DFT results

Within DFT-PBE, cubic Fe2HfO4 (space group Fd-3m, #227) is found to have a cell length a of 8.771 angstrom, a density of 6.972 g cm⁻³, a mean nearest-neighbour distance of 2.027 angstrom and a mean interatomic distance between hafnium and its 4 nearest neighbouring atoms of 1.978 angstrom. hexagonal TiMoN2 (space group P63/mmc, #194) was studied in DFT-PBE, where its cell length a equals 2.862 angstrom and its c-axis lattice parameter equals 11.18 angstrom. Bi substituting for Ge (next to 2 C) in Ge3Si2C (space group Imm2) (16.7% Bi) was studied in DFT (LDA), where its cell length a equals 3.864 angstrom, its lattice parameter b equals 10.99 angstrom, its c-axis lattice parameter equals 5.185 angstrom, its mean dopant–neighbour distance over the 2 closest atoms equals 2.485 angstrom and its relative change in volume per atom equals 7.259 %. Within DFT-PBE, tetragonal NiPb3P4 (space group I-42m, #121) is found to have a cell length a of 5.926 angstrom, a c-axis lattice parameter of 11.91 angstrom, a density of 6.387 g cm⁻³, a mean nearest-neighbour distance of 2.387 angstrom and a smallest interatomic separation of 2.186 angstrom.